First-principles data

Task: estimate the v2-sregTM result for zinc at the nickel position (ZnNi) in ErNi2P2 (space group I4/mmm) (x_Zn = 25%).
Answer: D(E) averaged from about 0.4 eV below to about 0.4 eV above EF 0.941 states/eV per atom, electron spin polarization in an energy window around EF -63.63 %, net μ_spin per cell 5.234 Bohr magnetons and highest spin moment of any atom 2.702 Bohr magnetons

Task: estimate the GGA-PBEsol result for YTa2N4 (space group Cmcm).
Answer: D(E) averaged from about 0.4 eV below to about 0.4 eV above EF 0.165 states/eV per atom

Task: estimate the rev-vdW-DF2 result for Zr2AuAl2 (space group C2/m).
Answer: D(E) averaged from about 0.4 eV below to about 0.4 eV above EF 0.638 states/eV per atom

Q: What does vdW-DF2 give for cadmium at the niobium position (CdNb) (site 3 of 3) in BaNb7O9 (space group P4/mmm) (x_Cd = 7.14%)?
A: The D(E) averaged from about 0.4 eV below to about 0.4 eV above EF is 0.335 states/eV per atom.